Calculated properties

RPBE//rev-vdW-DF2 predicts that CF3CCHC(CF2)O adsorbed on Al/Cu-terminated θ-CuAl2(101) (remark: the same calculation in rev-vdW-DF2 missed its lab check) has a formation energy (against H2O(g), CH4(g), HF(g) and H2(g)) of 10.97 eV.
DFT (r2SCAN) gives an O atom (bonded to 3 Ga; 3.33 Å from the defect) at an O vacancy (charge +2; the missing O was bonded to 3 Ga; nearest metals Ga at 1.9 Å, Ga at 2.1 Å, Ga at 2.4 Å, Ga at 3.5 Å and Ga at 3.5 Å) in amorphous Ga<sub>2</sub>O<sub>3</sub> (remark: not checked against measurements; a learned potential made the glass; without the cell's charged background, about 0.2 eV higher per unit of positive charge; with the core hole its sign may differ) an initial-state O 1s binding-energy shift (relative to its element's mean in the defect-free film) of 0.91 eV and an initial-state O 1s binding-energy shift (relative to the same atom without the defect) of 0.18 eV.
rev-vdW-DF2 gives Si<sub>2</sub>Cl<sub>6</sub> adsorbed on Co-precovered (5.4 nm⁻²) Si-terminated CoSi<sub>2</sub>(111) (slab area 1.12 × 10⁻¹⁴ cm² per cell) (remark: this method missed its lab check on clean surfaces; it binds differently on the clean surface) a change in adsorption energy from the clean surface (positive if weaker) of -0.67 eV.
HISS predicts that a near-interface H interstitial at coherently strained Al<sub>0.5</sub>Ga<sub>0.5</sub>N on GaN(0001) (2.6 Å into the Al0.5Ga0.5N from interface 2, the N face, (000-1), of GaN against Al0.5Ga0.5N, bonded to 1 Ga + 1 N at charge +1, bonded to 1 Al + 2 Ga at charge -1, Fermi level at the VBM of GaN, against H2 molecules) (remark: one site in one model; not checked against measurements) has a formation energy (charge +1) of -1.03 eV, a formation energy (charge 0) of 3.10 eV and a formation energy (charge -1) of 5.25 eV.
DD-r2SCAN predicts that C on Si's site next to interstitial C in 4H-SiC in P63mc (in its lowest form at each charge) (remark: not checked against measurements) has a lowest principal value of the elastic dipole (positive if it expands the crystal) (charge +2, Fermi level at the valence band top) of -10.7 eV, a middle principal value of the elastic dipole (positive if it expands the crystal) (charge +2, Fermi level at the valence band top) of -9.3 eV and a highest principal value of the elastic dipole (positive if it expands the crystal) (charge +2, Fermi level at the valence band top) of 21.7 eV.
harmonic transition-state theory on r2SCAN+rVV10//rev-vdW-DF2 predicts that the reaction cyclo[CH(SiI2)CHCHCHCH]* → (Cp)* + SiI2* on Mo/Si-terminated tetragonal MoSi2(110) (remark: the same calculation in rev-vdW-DF2 missed its lab check on barriers) has a log10 of the forward rate constant in s⁻¹ (200 °C) of 2.5, a log10 of the forward rate constant in s⁻¹ (300 °C) of 4.5, a log10 of the forward rate constant in s⁻¹ (400 °C) of 6.0 and a log10 of the backward rate constant in s⁻¹ (300 °C, per site at unit coverages) of 8.3.
PBEsol on HSE06 geometries gives an Y<sub>Al</sub>-Y<sub>Al</sub> pair in aluminum nitride (AlN) (charge -1, spin 1/2, about Cs symmetry, nucleus: Al with 4 N at 1.86 to 1.94 Å, 3.08 Å from the atom with the most spin) (remark: the isotropic part lacks core polarization) an isotropic ²⁷Al hyperfine coupling a of 42.3 MHz and an axial ²⁷Al hyperfine coupling b (A∥ = a + 2b) of 6.98 MHz.
r2SCAN+rVV10 predicts that a freestanding (011)-oriented Hf<sub>0.5</sub>Zr<sub>0.5</sub>O<sub>2</sub> thin film 8 cation layers thick, cut from the ferroelectric orthorhombic Pca2_1 phase (polar axis [001], Hf planes alternating with Zr planes, adsorbed F⁻ (positive face) and H⁺ (negative face), each at a coverage of 1 per 37 Å²) (remark: not checked against measurements; the bare film is only metastable) has an energy change from the bare film (per pair of charges put on the faces, taking up HF, negative if favorable) of -3.578 eV.
r2SCAN on HSE06 geometries predicts that a N<sub>C</sub>-Al<sub>C</sub> pair in cubic diamond (carbon) (charge +1, spin 1/2, about Cs symmetry, nucleus: Al with 1 N at 1.76 Å and 3 C at 1.76 to 1.80 Å, part of the defect, 1.79 Å from the atom with the most spin) (remark: probably depends on the cell's size) has a quadrupole coupling eQVzz/h of ²⁷Al of -15.1 MHz and a net spin on the atom (in its Voronoi cell) of 0.040 electrons.
PBE0-D3(BJ)/SMD//B3LYP-D4 gives Si-H bond scission in Si(SiH<sub>3</sub>)F<sub>2</sub>-H by HF<sub>2</sub>⁻ and NH<sub>4</sub>⁺ in aqueous solution (model of silicon) (associative route in 1 M pre-associated etchant with 3 extra explicit solvent waters) (remark: this method missed its lab check; no saddle was found, so a constrained structure stands in for it) a Gibbs energy of the first transition state relative to the separated reactants (Si-F forms, 25 °C) of 31.9 kJ/mol.
r2SCAN+rVV10 predicts that yttrium-doped HfO<sub>2</sub>, antipolar orthorhombic phase (Pbca), 6.25% of cation sites doped, 1.56% of oxygen sites vacant as compensation (Hf<sub>30</sub>Y<sub>2</sub>O<sub>63</sub> SQS supercell, one configuration, matched to the polar phase's (111) plane at -1% biaxial strain, own lowest-energy orientation) (remark: not checked against measurements) has a shortest edge of the pseudocubic cell of 5.016 Å, a middle edge of the pseudocubic cell of 5.053 Å and a longest edge of the pseudocubic cell of 5.207 Å.
DFT (r2SCAN) gives an O atom (bonded to 1 Ga and 3 Zn; 3.03 Å from the defect) at interstitial H (charge -1; as a hydroxyl; nearest metals Zn at 2.2 Å, Zn at 2.4 Å, Zn at 2.4 Å, Zn at 2.4 Å and Zn at 2.7 Å) in a-GaZnO (Ga:Zn = 1:2) (remark: not checked against measurements; a learned potential made the glass; metals trap two of the electrons, and in HSE06 such forms are almost never as stable as charge +1; includes a lasting rearrangement of the glass; without the cell's charged background, about 0.2 eV higher per unit of positive charge; with the core hole its sign may differ) an initial-state O 1s binding-energy shift (relative to its element's mean in the defect-free film) of 0.48 eV and an initial-state O 1s binding-energy shift (relative to the same atom without the defect) of 0.46 eV.
DFT-PBEsol gives the band of the symmetric N-H stretch of NH2 bonded to two Mo (2 modes per cell) at the reacting site after the step N2H4 → NH2* + NH2* (N2H4 dissociates at its N-N bond) on clean Mo(110) (computational cell 1.1 nm² in area) (remark: the product may have lower forms) a mean length of the stretching bonds of 1.028 Å.
RPBE//rev-vdW-DF2 gives HCOOH* to HCO* + OH* conversion on an acac-precovered Ir(211) surface (1.6 acac per nm²) (1.82 nm² cell, acac: acetylacetonate) (remark: the layer rearranges into a lower form than its reference; the layer has a lower arrangement that the search missed; counts from the reactant's rearranged layer; the top may be too high, as its layer is in a higher form than the reactant's; the search may have missed a lower arrangement of the layer) an activation barrier from the adsorbed reactant of 0.83 eV.
r2SCAN+rVV10 gives the band of the C-H stretch of CH3 bonded to N (the highest in wavenumber of 7 such; 2 modes per cell) at the reacting site after the step Ta(NMe2)5 → Ta(NMe2)4* + NMe2* on clean Ru(0001) (computational cell 1.0 nm² in area) (remark: such values missed their lab check in r2SCAN+rVV10; the product may have lower forms) a harmonic wavenumber of the band's lowest mode of 3168 cm-1 and a harmonic wavenumber of the band's highest mode of 3185 cm-1.
DFT (r2SCAN) predicts that a Hf<sub>Si</sub>-Ge<sub>Si</sub> pair in beta-silicon nitride (lowest-energy configuration for each charge state) (remark: not checked against measurements) has a lowest principal value of the elastic dipole (positive if it expands the crystal) (charge -2, Fermi level at the valence band top) of 9.5 eV, a middle principal value of the elastic dipole (positive if it expands the crystal) (charge -2, Fermi level at the valence band top) of 25.7 eV and a highest principal value of the elastic dipole (positive if it expands the crystal) (charge -2, Fermi level at the valence band top) of 41.9 eV.
transition-state theory on HSE06-D3(BJ)//r2SCAN+rVV10 predicts that the reaction CH3* + H* → CH4(g) (recombinative desorption) at two top atoms that face each other across a trough (In-CH3 and Sb-H) on otherwise uncovered (110) surface of InSb (slab model with a 1.80 nm² lateral cell) (remark: r2SCAN+rVV10 missed its lab check on barriers) has a log10 of the rate constant of crossing the barrier in s⁻¹ (300 °C) of 4.2, a log10 of the rate constant of crossing the barrier in s⁻¹ (400 °C) of 5.4 and a log10 of the rate constant of crossing the barrier in s⁻¹ (500 °C) of 6.3.
DFT (r2SCAN) predicts that a Ga atom (bonded to 4 O at 1.81 to 1.94 Å) in a-InGaO (In:Ga = 1:5) (quenched sample no. 5, free of defects) (remark: such values missed their lab check; a learned potential made the glass) has a quadrupole coupling C_Q of ⁷¹Ga of 24.5 MHz and a field-gradient asymmetry η of 0.28.
r2SCAN+rVV10 predicts that the reaction InCH3(g) + H* → InH(CH3)* (insertion in a surface bond) at a surface N atom on H-terminated InN(000-1) (0.75 ML H coverage, 1.30 nm² surface cell) has a Bader charge of the reacting N atom at the transition state of -1.42 e, a Bader charge of the reacting H atom at the transition state of -0.10 e and a Bader charge of the reacting In atom at the transition state of 0.99 e.
G0W0@ωB97X-D3(BJ)//ωB97X-D3(BJ) gives gaseous ZnEt(NMe2) (name: (dimethylamido)(ethyl)zinc) a binding energy of occupied level 1 (counted from the highest, with levels of like energy grouped) of 7.8 eV.
one-shot HSE06 on r2SCAN+rVV10 orbitals and geometries gives a freestanding (001)-oriented monoclinic Hf<sub>0.5</sub>Zr<sub>0.5</sub>O<sub>2</sub> (P21/c) thin film with a thickness of 6 cation layers (planes alternating Hf and Zr, 2×1 in-plane supercell, unpassivated, 2 Nd substituting Hf plus 1 O vacancy per 53 Å² surface cell, dopants in the top cation layer at the lower-vacuum-level face of the undoped film) (remark: the same calculation in r2SCAN+rVV10 missed its lab check; includes a lasting rearrangement of the host) a segregation energy from the film's middle (negative if favorable) of -0.867 eV per Nd.
r2SCAN on HSE06 geometries gives Co<sub>La</sub> in A-type lanthanum oxide (charge 0, spin 2, about Cs symmetry, nucleus: La with 7 O at 2.33 to 2.76 Å, 3.34 Å from the atom with the most spin, mean of 2 alike) a net spin on the atom (in its Voronoi cell) of 0.001 electrons.
harmonic transition-state theory on optB88-vdW//rev-vdW-DF2 gives the Rh(acac)3* → Rh(acac)2* + acac* step on rhodium (111) bearing 0.6 adsorbed acetylacetonate per nm² (1.57 nm² cell, acac: acetylacetonate) (remark: the same calculation in rev-vdW-DF2 missed its lab check on clean surfaces' barriers; any barrier to entering the layer is left out; an earlier saddle may be higher; may be too fast, as any rise to the separated fragments isn't counted) a log10 of the reaction probability per collision from the gas (300 °C, if the layer doesn't block it) of -0.1.
r2SCAN-D4//ωB97X-D3(BJ) gives the gas-phase abstraction Cu(P(CH3)3)Cp + OH → Cu(P(CH2)(CH3)2)Cp + H2O (remark: the same calculation in ωB97M-V missed its lab check on transition metals' reaction enthalpies) a reaction enthalpy at 298 K of -82.7 kJ/mol.